Simulation summary

Crystal & System & Method & Remark & Cu 2p3/2 core-level binding energy relative to EF (calibrated against one experimental peak) [eV] & ΔBE(Cu 2p3/2) vs. the substrate peak [eV] \\
\hline
pristine Cu(111) & surface Cu atom (bonded to 9 Cu, and to Ga of the adsorbate; 0.1 Å below the adsorbate-free surface's top heavy atom) beside intact adsorbed GaF3, coverage = 1.14/nm2 & PBEsol ΔSCF on r2SCAN+rVV10 geometries & its lab check passed, but had no case like this & 932.98 & 0.17 \\